| Formula | Space group | Case | Method | Remark | Result |
|---|---|---|---|---|---|
| In2GaBP4 | Pm | - | AM05 | - | theoretical largest eigenvalue gap in the neighborhood of the Fermi level 0.322 eV; theoretical ε(lowest unoccupied) − ε(highest occupied) 0.322 eV |
| SrSnGeO5 | C2/c | neutral Sn vacancy, 32-atom cell | DD-r²SCANH | - | theoretical ε(lowest unoccupied) − ε(highest occupied) 2.816 eV; cell spin magnetic moment 4 μB; maximum spin magnetic moment on a single atom 1.114 μB |
| CrZn₄ | - | (110) surface slab, about 13 Å thick ({210} on the underlying cubic axes) | DFT-HSE06 | - | theoretical E_gap 0.00 eV |
| PdSn4 | C2/m | Pb substituting for Sn (site 3 of 3), 1 in 24 | optB88-vdW | doubtful: it includes the strain energy of another functional's geometry | substitution energy 0.09 eV |
| Co4ZnGa3 | R-3m | - | HISS | - | theoretical E_gap 0.00 eV |
| FePt₈ | I4/mmm | - | MEAM (force field) | - | lowest zone-centre optic mode frequency (negative when imaginary) 101.7 cm⁻¹ |
| BSF | P2₁/m | neutral boron vacancy, 24-atom cell | rVV10 | doubtful: the moment doesn't fit the electron count, so bands are partly filled on this k-mesh | cell spin magnetic moment 0.781 μB; maximum spin magnetic moment on a single atom 0.156 μB |
| A15 V₃Ir | Pm-3n | platinum-on-iridium substitution, 1 in 8 | DFT-HSE06 | - | electronic DOS in a window of about ±0.4 eV centered on the Fermi energy 0.464 states/eV per atom |